DFT results

harmonic transition-state theory on optB88-vdW//rev-vdW-DF2 predicts that the reaction Ti(Cp)* + H* → Ti* + CpH* on Si/Ti-terminated Ti5Si3(0001) (remark: the same calculation in rev-vdW-DF2 missed its lab check on barriers; the program warned about an electronic state; the path's real top is probably higher; only an estimate, as no saddle converged) has a log10 of the forward rate coefficient in s⁻¹ per surface site at 200 °C, for unit coverages of the reactants of -21.1, a log10 of the forward rate coefficient in s⁻¹ per surface site at 300 °C, for unit coverages of the reactants of -15.4, a log10 of the forward rate coefficient in s⁻¹ per surface site at 400 °C, for unit coverages of the reactants of -11.3 and a common logarithm of the rate constant of the back reaction in s⁻¹ per site, at 300 °C and unit coverages of 3.7.
PBE0-D3(BJ)//ωB97X-D3(BJ) gives the gas-phase dissociative electron attachment e⁻ + Pt(CO)2(PMe3) → Pt(CO)2⁻ + PMe3 (remark: not checked against measurements) a thermodynamic threshold (T = 0 K) of 0.48 eV.
r2SCAN+rVV10 predicts that α-quartz SiO2(0001) with 9.7 F per nm², after adsorbing 0.7 HF per nm² (1.44 nm² cell) (remark: a rebuilt layer, which a real surface needn't reach) has a VBM of the upper half of the slab vs. vacuum of -9.10 eV and a lowest unoccupied eigenvalue of the upper half of the slab, aligned to the vacuum level of -2.02 eV.
rev-vdW-DF2 predicts that H elimination from adsorbed Si3H8 to adsorbed SiH3SiH2SiH2 on Si-terminated PtSi(011) (lattice axes b < a < c) carrying 15.8 preadsorbed Si/nm² (A = 1.58 nm²) (remark: the search may have missed a lower arrangement of the layer) has a Si-H bond length in the transition state (breaking bond) of 1.66 angstrom, a ν‡ (magnitude of the imaginary frequency, fixed slab) of 220 cm^-1, a transition-state net Bader charge of the adsorbate of -0.24 e and a ΔE_ZPE‡ for the forward reaction of -0.05 eV.
HSE06 predicts that the V(O)-V(O) complex in monoclinic HfO2 in P21/c (at O sites with 3 Hf neighbors (average 2.08 Å) and 3 Hf neighbors (average 2.08 Å), spin moment 1 μB in the +3 charge state and 0 μB in the +2 charge state) (remark: the pair isn't bound at some charges; such values missed their lab check) has an emission FWHM at 0 K for electron capture in charge state +3 of 0.45 eV.
DD-PBE0 on HSE06 geometries predicts that Sc on Al's site next to interstitial N in wurtzite AlN in P63mc (charge +1, spin 1, about Cs symmetry, nucleus: Al with 4 N at 1.86 to 1.94 Å, 4.41 Å from the atom with the most spin) has a ²⁷Al quadrupolar coupling constant of -4.46 MHz and a ∫(ρ↑ − ρ↓) dV over the atom's Voronoi cell of 0.003 electrons.
r2SCAN gives H diffusion along the coincidence interface of Cu(111) with Ru(0001) (commensurate 13:12 supercell, rotated 16.1°, with Ru strained -2.7%/-2.7%) (remark: this method missed its lab check; an idealized interface) an energy barrier for interstitial hydrogen migration parallel to [-101] of 0.36 eV and an energy barrier for interstitial hydrogen migration parallel to [1-21] of 0.36 eV.
PBEsol ΔSCF on r2SCAN+rVV10 geometries gives a surface Ir atom (bonded to 9 Ir, and to Mo of the adsorbate; 1.3 Å below the adsorbate-free surface's top heavy atom) beside reacted MoCl5 (split into Cl4Mo (on Ir and O) and Cl (on Ir)) on Ir(111) with one fcc-bound O atom per four top-layer Ir atoms (2×2 periodicity) (at a coverage of 0.98/nm²) (remark: its lab check passed, but had no case like this; other products may be lower) an Ir 4f7/2 binding energy (referenced to the Fermi level, calibrated to one measured line) of 60.63 eV and an Ir 4f7/2 CLS relative to the substrate component of -0.18 eV.
r2SCAN+rVV10 gives the band of the bend of SiH bonded to three Si (6 modes per cell) at the reacting site before the step Si-H* + SiMe3(NMe2) → Si-SiMe3* + HNMe2 on Si(110):H with one H on every atop site (simulation cell of 1.3 nm²) (remark: not checked against measurements) a per-cell infrared absorption intensity for light polarized normal to the surface of 4.1 km/mol.
rev-vdW-DF2 predicts that the elementary step RuCl2* → RuCl* + Cl* at the Al/Ru-terminated (110) surface of RuAl (remark: this method puts whole depositions too far uphill) has a surface reaction energy ΔE, each adsorbate in its own cell of -0.27 eV.
HISS gives V_Ga near the interface of Al2O3 on Ga-terminated GaAs(001) (d = 3.2 Å from interface 1 on the GaAs side, upper GaAs (001) face with cation termination contacting Al2O3, 4×As coordination) (remark: one site in one model; a metastable level in HSE06; includes a wider rearrangement of the stack; not converged with the cell's size; the same calculation in HSE06 missed its lab check) an energy of the 0/-1 transition level relative to the valence-band edge of GaAs of 1.14 eV and an energy of the -1/-2 transition level relative to the valence-band edge of GaAs of 1.26 eV.
HSE06 on r2SCAN geometries gives an O atom (bonded to 1 In, 1 Ga and 1 Zn; 2.80 Å from the defect) at an O vacancy holding two H (charge +2; as one H on metal and a hydroxyl; the missing O was bonded to 4 In; nearest metals In at 2.1 Å, In at 2.3 Å, In at 2.5 Å, In at 2.6 Å and Ga at 3.3 Å) in a-InGaZnO (In:Ga:Zn = 4:1:1) (remark: such values missed their lab check; a learned potential made the glass) a ¹⁷O quadrupolar coupling constant C_Q of 4.78 MHz.